First-principles data

Sr2NbTiO6 (space group P4/mmm), at 6 GPa
functional: WC
electronic DOS in a window of about ±0.2 eV centered on the Fermi energy: 0.179 states/eV per atom

CdCuF4 (space group P4/mmm)
functional: WC
remark: not the ground state
magnetization M: 0.00 Bohr magnetons per atom

Al2RuFeO6 (space group C2/m)
functional: DFT-PBEsol
electronic DOS in a window of about ±0.2 eV centered on the Fermi energy: 0.678 states/eV per atom
electron spin polarization in an energy window around E_F: -21.99 %
largest atomic spin magnetic moment: 2.026 μB

ordered Hf0.25Zr0.75O2 (space group Amm2)
functional: DFT-PBEsol
electron band mass: 0.79 m_0